Computed values

Formula, Space group, Case, Method, Remark, Result
ordered Sn₀.₂₅Ge₀.₃₇₅Si₀.₃₇₅, Cm, -, PET-OMat-S (machine-learned potential), -, atomic volume 25.2 Å3/atom
TiAl3-type Pd₃In, -, +1.5% uniaxial strain along [110], LAK, -, DOS within ~0.2 eV of EF 0.332 states/eV per atom; Fermi-surface average of vF 7.857 10⁵ m/s
TeO₃, R-3c, "+1.6% biaxial strain in the (10-10) plane, other dimensions held", r2SCAN, -, min. optical phonon freq. at Γ (imag. as negative) 216.5 cm-1; one-third of the trace of the high-frequency dielectric tensor 4.677; zero-frequency electronic refractive index (directional average) 2.163
BaCa₄Zn, P4/mmm, -, r2SCAN, -, DOS within ~0.4 eV of EF 1.074 states/eV per atom
ordered Sn₀.₅Ge₀.₅, P-3m1, at 4 GPa, r2SCAN, -, unit-cell parameter a 4.200 Å; lattice constant c 7.094 Å; mass per unit volume 5.865 g/cc; average nearest-neighbor distance 2.563 Å; shortest bond length from Sn to its first coordination sphere 2.602 Å; maximum distance from Sn to its first-shell neighbors 2.701 Å
RhPdAg₄, Pmmm, -, AM05, -, enthalpy of formation 0.12 eV per atom
InGaB3N5, Cm, -, r2SCAN, doubtful, conduction-band effective mass 0.55 m_e
Mg4ZnSe5, R3m, -, r2SCAN+D4, -, one-third of the trace of the high-frequency dielectric tensor 4.638; zero-frequency electronic refractive index (directional average) 2.154; signed birefringence (nε − nω) -0.033
Ga₂S₂Te, Cc, -, PBEsol, without LO-TO splitting, highest Γ-point phonon frequency 376 cm-1
YNbO4, Cmmm, -, PBEsol, -, min. optical phonon freq. at Γ (imag. as negative) -180.7 cm-1; one-third of the trace of the high-frequency dielectric tensor 5.319; zero-frequency electronic refractive index (directional average) 2.306
YScZnAg, P4mm, -, PBEsol, -, min. optical phonon freq. at Γ (imag. as negative) 103.7 cm-1; phonon contribution to the c-axis resistivity at 300 K 91.20 uOhm cm
Hg3SeTe2, I-4m2, -, Stillinger-Weber (force field), -, min. optical phonon freq. at Γ (imag. as negative) 45.49 cm-1
AlZr₃, Pmm2, on the lattice of MgZr3, r2SCAN, -, DOS within ~0.2 eV of EF 0.986 states/eV per atom; Fermi-surface average of vF 2.448 10⁵ m/s; direction-averaged ωp 3.179 eV; ρ × λ (directional average) 14.82 10⁻¹⁶ Ω m²
PdSnSe4, C2/m, -, r2SCAN+D3(BJ), -, unit-cell parameter a 11.60 Å; b 3.781 Å; lattice constant c 6.476 Å; mass per unit volume 6.437 g/cc; average nearest-neighbor distance 2.553 Å; conventional unit-cell parameter β 100.7 degrees
Zr₈Fe₃Ni, P422, -, BLYP, doubtful: it includes the strain energy of another functional's geometry, enthalpy of formation -0.18 eV per atom
BaYAuTe₃, Cmcm, -, PBEsol, without LO-TO splitting, highest Γ-point phonon frequency 164 cm-1
CaSn₂Se₂S, Amm2, -, rev-vdW-DF2, doubtful: the cell and its end members may not have kept one structure, excess enthalpy over a mechanical mixture of I4/mmm CaSn₂S₃ and I4/mmm CaSn₂Se₃ 6.629 meV per atom
Mg2YPt2, I4/mmm, -, PET-OMat-S (machine-learned potential), -, polycrystalline shear modulus in the Voigt-Reuss-Hill approximation 21.35 GPa; modulus of elasticity (Hill average) 59.39 GPa; elastic modulus C11 106.8 GPa; elastic modulus C12 80.30 GPa; elastic modulus C13 71.16 GPa; elastic modulus C33 167.2 GPa
4H-Cu, -, -, EAM (force field), -, energy relative to the face-centred cubic (fcc) structure 3.93 meV per atom
ZrMoS4, Pmmn, +3.6% uniaxial strain along [100], OFR2, -, DOS within ~0.4 eV of EF 0.599 states/eV per atom
WC-type NbN, P-6m2, +1.2% shear strain between [11-20] and [0001], PBEsol, without LO-TO splitting, highest Γ-point phonon frequency 554 cm-1
LiInO₂, I-42d, -, MACE-MPA-0 (machine-learned potential), -, atomic volume 13.4 Å3/atom
ZnMg3, P-6m2, -, PBEsol, -, "DOS within ~0.2 eV of EF 0.373 states/eV per atom; Fermi-surface average of vF 8.970 10⁵ m/s; direction-averaged ωp 7.481 eV; basal-plane Drude plasma energy ħω_p 7.364 eV; ħω_p,c 7.708 eV; ρ × λ (directional average) 9.832 10⁻¹⁶ Ω m²"
BiInSb₂S₆, Imm2, -, HSE06, -, enthalpy of formation 0.05 eV per atom